## SrCa3O4 [Cmmm], temperature: 600, mass of: Sr, mass: 40.1
Boltzmann equation in r²SCAN, with Sr's mass set to 40.1 results
mean lattice thermal conductivity at 600 K by the Boltzmann equation in r2SCAN, with one element's mass changed: 5.58 W/(m K)
lattice thermal conductivity in its best direction at 600 K by the Boltzmann equation in r2SCAN, with one element's mass changed: 5.76 W/(m K)
lattice thermal conductivity in its worst direction at 600 K by the Boltzmann equation in r2SCAN, with one element's mass changed: 5.29 W/(m K)
ratio of the best direction's lattice thermal conductivity to the worst's at 600 K by the Boltzmann equation in r2SCAN, with one element's mass changed: 1.09
mean lattice thermal conductivity with one isotope of each element at 600 K by the Boltzmann equation in r2SCAN, with one element's mass changed: 5.60 W/(m K)
mean width of the phonons, as a share of their frequency, at 600 K by the Boltzmann equation in r2SCAN, with one element's mass changed: 6.10 %

## La2SiP [Cmcm], temperature: 600, mass of: La, mass: 30.0
Boltzmann equation in r²SCAN, with La's mass set to 30 results
remark: without scattering by electrons; metallic, and in good metals electrons carry most of the heat; the lattice part leaves out scattering by electrons, so may be too high
mean lattice thermal conductivity at 600 K by the Boltzmann equation in r2SCAN, with one element's mass changed: 8.00 W/(m K)
lattice thermal conductivity in its best direction at 600 K by the Boltzmann equation in r2SCAN, with one element's mass changed: 10.71 W/(m K)
lattice thermal conductivity in its worst direction at 600 K by the Boltzmann equation in r2SCAN, with one element's mass changed: 2.89 W/(m K)
ratio of the best direction's lattice thermal conductivity to the worst's at 600 K by the Boltzmann equation in r2SCAN, with one element's mass changed: 3.71
mean lattice thermal conductivity with one isotope of each element at 600 K by the Boltzmann equation in r2SCAN, with one element's mass changed: 8.02 W/(m K)
lattice thermal conductivity along a at 600 K by the Boltzmann equation in r2SCAN, with one element's mass changed: 10.71 W/(m K)